First-principles data

- otherwise H-terminated Si(001)-(2×1), reaction PH2* + H* → PH* + H2(g) (elimination from an adsorbed fragment; the group's H leaves with the other site's H, and its P atom bonds to that site) at neighbouring atoms of two dimers in one row (Si-PH2 and Si-H), 2.36 nm² surface cell: transition-state theory on RPBE//r2SCAN+rVV10 (remark: not checked against measurements) log10 of the rate constant in s⁻¹ at 400 °C -1.6, log10 of the rate constant in s⁻¹ at 600 °C 2.3, log10 of the rate constant in s⁻¹ at 800 °C 4.8, log10 of the rate constant in s⁻¹ at 1000 °C 6.5